First-principles data

We ran HISS on a Ge dangling bond (backed by two Si and one Ge) with N in place of the Ge near the interface of SiO2 on relaxed Si0.5Ge0.5(001) (within Si$_{0.5}$Ge$_{0.5}$, 0.9 Å from interface no. 1) (remark: one site in one model; not checked against measurements) and found that its passivation reaction energy (negative if exothermic) exchanging atoms with N2 molecules and Ge (Fermi level at mid-gap of Si0.5Ge0.5) is -0.47 eV.